First-principles data

Calculations on wurtzite-stannite Cu2ZnGeS4 in Pmn21 with derived from a search for surface states (r²SCAN) yield a share of the crystal's semilocal gap that the face keeps of 98 %.

Calculations on IrP3O9 in P-1 with derived from a search for surface states (r²SCAN) (remark: may differ on a face or cut of like energy) yield a share of the crystal's semilocal gap that the face keeps of 43 %.

Calculations on chalcopyrite MgSiP2 in I-42d with derived from a search for surface states (r²SCAN+rVV10) (remark: may differ on a face or cut of like energy) yield a share of the crystal's semilocal gap that the face keeps of 90 %.

With derived from a search for surface states (r²SCAN), we obtain for cubic LaAlO3 (remark: may differ on a face or cut of like energy; the crystal distorts in a learned potential) a share of the crystal's semilocal gap that the face keeps of 95 %.

With derived from a search for surface states (r²SCAN+rVV10), we obtain for Tm2TeS2 in Immm (remark: may differ on a face or cut of like energy; 4f levels left out) a share of the crystal's semilocal gap that the face keeps of 100 %.

Calculations on Sn6SiO8 in F-43m with derived from a search for surface states (r²SCAN) (remark: the crystal distorts in a learned potential) yield a share of the crystal's semilocal gap that the face keeps of 90 %.

With derived from a search for surface states (r²SCAN), we obtain for double perovskite Pb2MgTeO6 in Fm-3m (remark: may differ on a face or cut of like energy; the crystal distorts in a learned potential) a share of the crystal's semilocal gap that the face keeps of 98 %.

With derived from a search for surface states (r²SCAN), we obtain for PtAsP in P213 a share of the crystal's semilocal gap that the face keeps of 16 %.

Calculations on LaSb3O9 in Cmcm with derived from a search for surface states (r²SCAN) (remark: may differ on a face or cut of like energy) yield a share of the crystal's semilocal gap that the face keeps of 62 %.

Calculations on Ba8Zr3Sb4O24 in I4/mmm with derived from a search for surface states (r²SCAN) (remark: a learned potential puts a cut that couldn't be used 0.18 J/m² lower) yield a share of the crystal's semilocal gap that the face keeps of 0.00 %.

Calculations on ordered Ga0.25Al0.75As in P-43m with derived from a search for surface states (r²SCAN) yield a share of the crystal's semilocal gap that the face keeps of 88 %.

Calculations on β-SnB4O7 with derived from a search for surface states (r²SCAN) yield a share of the crystal's semilocal gap that the face keeps of 69 %.

With derived from a search for surface states (r²SCAN), we obtain for CaCN2 in R-3m a share of the crystal's semilocal gap that the face keeps of 96 %.

With derived from a search for surface states (r²SCAN+rVV10), we obtain for Sc3InS6 in R3 (remark: a learned potential puts a cut that couldn't be used 0.38 J/m² lower) a share of the crystal's semilocal gap that the face keeps of 82 %.

Calculations on chalcopyrite CuGaTe2 with derived from a search for surface states (r²SCAN) (remark: may differ on a face or cut of like energy) yield a share of the crystal's semilocal gap that the face keeps of 100 %.

With derived from a search for surface states (r²SCAN+rVV10), we obtain for ordered Hg0.25Zn0.75Se in P-43m (remark: may differ on a face or cut of like energy) a share of the crystal's semilocal gap that the face keeps of 95 %.